DFT results

Au2SnBi (001) (space group Pmmn, No. 59), d_slab = 7.8 Å | v2-sregTM | density of states within about 0.2 eV of the Fermi level: 0.404 states/eV per atom
Sc3Te2S2 (space group P-1, No. 2), Se substitutional on S, 1 in every 10 substituted | r2SCAN | substitution energy: 0.45 eV
NbAu2Zn3 (110) (space group P4/mmm, No. 123), d_slab = 8.1 Å | HISS (remark: doubtful: it includes the strain energy of another functional's geometry) | surface energy: 1.40 J/m²
HfNi2B2 (space group I4/mmm), (100) surface, 10.2 Å film | PET-OMat-S (machine-learned potential) | surface energy: 2.75 J/m²
Nb3IrPt2 (110) (space group P4/mmm, No. 123), d_slab = 7.9 Å | vdW-DF-C09 | work function: 4.22 eV
NaCrSe2 (space group P-3m1, No. 164) | r²SCAN+rVV10 | largest spin moment on one atom: 3.066 μB; vs experiment: NaCrSe2 (R-3m): ordered moment = 2.36 μB (for Cr, powder neutron diffraction)
In4Bi3 (space group R-3, No. 148) | HSE06 | density of states within about 0.4 eV of the Fermi level: 0.401 states/eV per atom
UAu2Al2 (110) (space group Cmme, No. 67), d_slab = 4.3 Å | HSE03 (remark: not the ground state) | density of states within about 0.2 eV of the Fermi level: 0.594 states/eV per atom | spin polarisation near the Fermi level: 0.05 %